DFT results

Fe3 Hf1 P2 Ti1 [R3m]; MACE-MPA-0 (machine-learned potential); Hill shear modulus 84.22 GPa; Hill Young's modulus E_H 223.6 GPa; elastic stiffness c11 367.2 GPa; elastic stiffness c12 192.0 GPa; elastic stiffness c13 159.4 GPa; elastic stiffness c33 247.4 GPa
USn3 [Pm-3m]; MACE-MPA-0 (machine-learned potential) (remark: not the ground state); Hill shear modulus 25.81 GPa; Hill Young's modulus E_H 70.18 GPa; elastic stiffness c11 106.3 GPa; elastic stiffness c12 71.65 GPa; elastic stiffness c44 33.74 GPa; Poisson's ratio (Voigt–Reuss–Hill average) 0.359